Si(111):H (one H per top-layer Si), reaction Si-H* + ZrCl4 → Si-ZrCl3* + HCl (ligand exchange on a hydrogen-ended surface), simulation cell of area 1.15 nm² by transition-state theory on HSE06-D3(BJ)//r²SCAN+rVV10 with a ωB97M-V cluster correction (remark: not checked against measurements) -> log10 of the rate constant of crossing the barrier in s⁻¹ (from the adsorbed state, 300 °C) -5.9, log10 of the rate constant of crossing the barrier in s⁻¹ (from the adsorbed state, 400 °C) -3.1
H/Si(110) surface, H-covered everywhere but the reaction site, reaction SnH3* → SnH* + H2(g) (elimination from an adsorbed fragment; the group's H leaves with one of its own H atoms) at two bonded surface atoms (Ge-SnH3 and Ge-H), surface supercell of 1.25 nm² by transition-state theory on r²SCAN+rVV10 (remark: not checked against measurements; a higher saddle may lie on the way; the surface rearranged as it relaxed) -> log10 of the rate constant of crossing the barrier in s⁻¹ (400 °C) 3.2, log10 of the rate constant of crossing the barrier in s⁻¹ (600 °C) 5.5, log10 of the rate constant of crossing the barrier in s⁻¹ (800 °C) 6.9, log10 of the rate constant of crossing the barrier in s⁻¹ (1000 °C) 7.9
clean Si(001)-2×1 at an in-plane strain of +1.5%, reaction Al (second layer) + Si (top layer) → Al (top layer) + Si (second layer) (direct exchange between the top two layers; the two bonded atoms swap places directly, with no adatom or vacancy to help), surface supercell of 2.44 nm² by transition-state theory on RPBE//r²SCAN+rVV10 (remark: not checked against measurements; a bare dimer is flat rather than buckled in some state; on this stretched face a flat dimer may be lower) -> log10 of the rate constant of crossing the barrier in s⁻¹ (400 °C) 3.4, log10 of the rate constant of crossing the barrier in s⁻¹ (600 °C) 5.8, log10 of the rate constant of crossing the barrier in s⁻¹ (800 °C) 7.3, log10 of the rate constant of crossing the barrier in s⁻¹ (1000 °C) 8.3
Nb(110) whose terrace holds 3.3 F atoms per nm², etch step *NbF3 + *F → NbF4(g) (the Nb is an adatom, and takes F from the terrace), cell area 1.23 nm² by transition-state theory on r²SCAN+rVV10 (remark: not checked against measurements; a higher saddle may lie on the way; the initial surface has a lower form; the products lie above the transition state) -> log10 of the rate constant of crossing the barrier in s⁻¹ (25 °C) 6.2, log10 of the rate constant of crossing the barrier in s⁻¹ (250 °C) 9.4, log10 of the rate constant of crossing the barrier in s⁻¹ (600 °C) 11.1
α-cristobalite SiO2(101) at a single-silanol coverage of 4.9 groups/nm², etch step (*NH)(*O)2SiF + HF(g) + H2O(g) → (*NH)(*O)SiF2 + *OH + H2O(g) (HF breaking the Si-O back bond, with H2O as the proton's relay; NH in place of one of the site's O neighbours), in-plane cell area of 1.63 nm² by transition-state theory on HSE06-D3(BJ)//r²SCAN+rVV10 (remark: r2SCAN+rVV10 missed its lab check on barriers; the products lie above the transition state) -> log10 of the rate constant of crossing the barrier in s⁻¹ (from the adsorbed state, 25 °C) -10.2, log10 of the rate constant of crossing the barrier in s⁻¹ (from the adsorbed state, 250 °C) -0.9, log10 of the rate constant of crossing the barrier in s⁻¹ (from the adsorbed state, 600 °C) 4.0
β-Si3N4(0001) with 6.0 NH2 and 6.0 NH per nm², reaction N-SiH2Cl* + NH2 → N-SiHCl* + NH3 (hydrogen abstraction by a radical; following N-H* + SiH2Cl2 → N-SiH2Cl* + HCl; the grafted Si is bonded to one NH of the surface), 1.50 nm² cell by transition-state theory on HSE06-D3(BJ)//r²SCAN+rVV10 with a ωB97M-V cluster correction (remark: not checked against measurements) -> log10 of the rate constant of crossing the barrier in s⁻¹ (from the adsorbed state, 300 °C) 10.1
Ru(0001) surface, no adsorbates or surface termination groups, reaction W(CO)5* → W(CO)4* + CO* (further dissociation; following W(CO)6 → W(CO)5* + CO*; the grafted W is bonded to four Ru of the surface), surface supercell of 1.01 nm² by transition-state theory on RPBE//r²SCAN+rVV10 (remark: not checked against measurements; the saddle may be that of another motion) -> log10 of the rate constant of crossing the barrier in s⁻¹ (from an intermediate, 100 °C) 11.4, log10 of the rate constant of crossing the barrier in s⁻¹ (from an intermediate, 200 °C) 11.7, log10 of the rate constant of crossing the barrier in s⁻¹ (from an intermediate, 300 °C) 12.0, log10 of the rate constant of crossing the barrier in s⁻¹ (from an intermediate, 400 °C) 12.1
clean Si(001)-2×1 at an in-plane strain of −1.5%, reaction C (adatom) + Si (top layer) → C (top layer) + Si (adatom) (an adatom's exchange into the top layer), surface supercell of 2.29 nm² by transition-state theory on RPBE//r²SCAN+rVV10 (remark: not checked against measurements) -> log10 of the rate constant of crossing the barrier in s⁻¹ (400 °C) 6.2, log10 of the rate constant of crossing the barrier in s⁻¹ (600 °C) 7.8, log10 of the rate constant of crossing the barrier in s⁻¹ (800 °C) 8.8, log10 of the rate constant of crossing the barrier in s⁻¹ (1000 °C) 9.5
Mo(110) whose terrace holds 8.0 F atoms per nm², etch step *MoOF + *F → MoOF2(g) (the Mo is an adatom, and takes F from the terrace), cell area 1.12 nm² by transition-state theory on rev-vdW-DF2//r²SCAN+rVV10 (remark: not checked against measurements; a lower path may exist; other bonds change too; the products lie above the transition state) -> log10 of the rate constant of crossing the barrier in s⁻¹ (25 °C) -2.3, log10 of the rate constant of crossing the barrier in s⁻¹ (250 °C) 4.4, log10 of the rate constant of crossing the barrier in s⁻¹ (600 °C) 8.0
hydroxylated (001) surface of monoclinic ZrO2, bearing 7.5 bridging OH groups per square nanometre, reaction O-H* + AlMe2Cl → O-AlMeCl* + CH4 (first ligand exchange), surface supercell of 1.07 nm² by transition-state theory on rev-vdW-DF2//r²SCAN+rVV10 (remark: r2SCAN+rVV10 missed its lab check on barriers) -> log10 of the rate constant of crossing the barrier in s⁻¹ (from the adsorbed state, 100 °C) 5.4, log10 of the rate constant of crossing the barrier in s⁻¹ (from the adsorbed state, 200 °C) 7.0, log10 of the rate constant of crossing the barrier in s⁻¹ (from the adsorbed state, 300 °C) 8.0, log10 of the rate constant of crossing the barrier in s⁻¹ (from the adsorbed state, 400 °C) 8.7
otherwise clean Si(001)-2×1 with one As atom as the first atom's dimer partner, reaction H* + H* → H2(g) (recombinative desorption) at neighbouring atoms of two dimers in one row (Si-H and Si-H), surface supercell of 2.36 nm² by transition-state theory on RPBE//r²SCAN+rVV10 (remark: r2SCAN+rVV10 missed its lab check on barriers; a bare dimer is flat rather than buckled in some state) -> log10 of the rate constant of crossing the barrier in s⁻¹ (400 °C) -0.9, log10 of the rate constant of crossing the barrier in s⁻¹ (600 °C) 2.6, log10 of the rate constant of crossing the barrier in s⁻¹ (800 °C) 4.8, log10 of the rate constant of crossing the barrier in s⁻¹ (1000 °C) 6.3
otherwise clean GaN(10-10) surface, reaction CH3* → CH2* + H* (decomposition of an adsorbed fragment; the group's H moves to a surface N atom that is three or more bonds from its site, and its C atom bonds to a surface Ga atom that is two bonds from its site) at two bonded surface atoms (Ga-CH3 and N-H), surface supercell of 1.32 nm² by transition-state theory on ωB97M-V//r²SCAN+rVV10 (remark: r2SCAN+rVV10 missed its lab check on barriers) -> log10 of the rate constant of crossing the barrier in s⁻¹ (700 °C) -0.1, log10 of the rate constant of crossing the barrier in s⁻¹ (900 °C) 2.1, log10 of the rate constant of crossing the barrier in s⁻¹ (1100 °C) 3.6
fluorine-passivated β-Ga2O3(010) with 11.6 fluorine atoms per nm², ligand transfer F* + AlH(CH3)2 → H* + AlF(CH3)2, which hands H to a top Ga atom (originally bonded to 3 F and 2 O), cell area 1.37 nm² by transition-state theory on HSE06-D3(BJ)//r²SCAN+rVV10 (remark: r2SCAN+rVV10 missed its lab check on barriers; a lower path may exist; the products lie above the transition state; the surface is metastable, as it has a lower form) -> log10 of the rate constant of crossing the barrier in s⁻¹ (from the adsorbed state, 150 °C) 7.3, log10 of the rate constant of crossing the barrier in s⁻¹ (from the adsorbed state, 250 °C) 8.3, log10 of the rate constant of crossing the barrier in s⁻¹ (from the adsorbed state, 350 °C) 9.0
hydrogen-passivated (2×1) reconstruction of the silicon (001) surface, outside the reaction site, reaction Si2H6(g) → SiH3* + SiH3* (dissociative adsorption; SiH3 goes to the P atom and SiH3 to the Si atom) at the two atoms of one dimer (bare Si and bare P), surface supercell of 2.36 nm² by transition-state theory on rev-vdW-DF2//r²SCAN+rVV10 (remark: r2SCAN+rVV10 missed its lab check on barriers) -> log10 of the rate constant of crossing the barrier in s⁻¹ (from the adsorbed state, 800 °C) 10.3, log10 of the rate constant of crossing the barrier in s⁻¹ (from the adsorbed state, 1000 °C) 10.7
hydroxylated α-Al2O3(0001), with 15.3 bridging OH per nm², reaction O-H* + O-MoCl4* → (O)2MoCl3* + HCl (later ligand exchange; following O-H* + MoCl5 → O-MoCl4* + HCl; the grafted Mo is bonded to one O of the surface), 1.37 nm² cell by transition-state theory on HSE06-D3(BJ)//r²SCAN+rVV10 (remark: r2SCAN+rVV10 missed its lab check on barriers) -> log10 of the rate constant of crossing the barrier in s⁻¹ (100 °C) -2.2, log10 of the rate constant of crossing the barrier in s⁻¹ (200 °C) 0.7, log10 of the rate constant of crossing the barrier in s⁻¹ (300 °C) 2.7, log10 of the rate constant of crossing the barrier in s⁻¹ (400 °C) 4.0
a-Ta2O5 at a surface coverage of 4.7 OH/nm², reaction O-H* + HfCl4 → O-HfCl3* + HCl (first ligand exchange), simulation cell of area 1.27 nm² by transition-state theory on rev-vdW-DF2//r²SCAN+rVV10 (remark: r2SCAN+rVV10 missed its lab check on barriers; one patch of a glass that a learned potential made) -> log10 of the rate constant of crossing the barrier in s⁻¹ (from the adsorbed state, 100 °C) 5.4, log10 of the rate constant of crossing the barrier in s⁻¹ (from the adsorbed state, 200 °C) 7.2, log10 of the rate constant of crossing the barrier in s⁻¹ (from the adsorbed state, 300 °C) 8.3, log10 of the rate constant of crossing the barrier in s⁻¹ (from the adsorbed state, 400 °C) 9.1